Compound  Symmetry  Functional  ε_2 at 3 eV excluding the intraband (Drude) term  ε_2 at 5 eV excluding the intraband (Drude) term
LaNi2Ga5  Immm  r2SCAN meta-GGA  16  9.7